Task: estimate the PBEsol result for InBAsP (Pmn21) (under biaxial strain of -1.6% in the (001) plane).
Answer: longest In–neighbour distance in the first coordination sphere 2.607 angstrom and εzz (z normal to the (001) plane) 1.313 %

Task: estimate the PBEsol result for InGa2N3 (Cm) (under biaxial strain of -3% in the (001) plane).
Answer: longest In–neighbour distance in the first coordination sphere 2.126 angstrom and εzz (z normal to the (001) plane) 2.568 %

Task: estimate the PBEsol result for Sr4AuInN2 (Amm2) (ε_[100] = +2.4%, uniaxial).
Answer: longest In–neighbour distance in the first coordination sphere 2.927 angstrom and average Poisson strain -0.644 %

Q: What does PBEsol give for Sc2InGaS6 (Cm) (-1% biaxial strain in the (001) plane)?
A: The longest In–neighbour distance in the first coordination sphere is 2.796 angstrom and the εzz (z normal to the (001) plane) is 0.849 %.